Computed values

Within rev-vdW-DF2, Hf(MeCp)2Me(OMe) adsorbed on Mo(110), with half a layer of O in threefold hollows (2×1) (adsorbed as the whole molecule, 0.55 per square nanometre) (remark: at best metastable, as a reacted form is lower in r2SCAN+rVV10) is found to have a shortest C_ads–Mo_surf bond distance of 2.34 Å.